First-principles data

| Formula | System | Method | Remark | 1σ spread of the O 1s core-level binding-energy shift over 27 sites [eV] |
|---|---|---|---|---|
| amorphous Ga2O3 (a-Ga2O3) | O atom (of those within 4 Å) whose 1s level changes most at an O vacancy holding one H (charge -1; with two electrons trapped on metals) | LAK ΔSCF on r2SCAN geometries | not checked against measurements; a learned potential made the glass; some sites aren't minima in HSE06; some sites include a lasting rearrangement of the glass | 0.51 |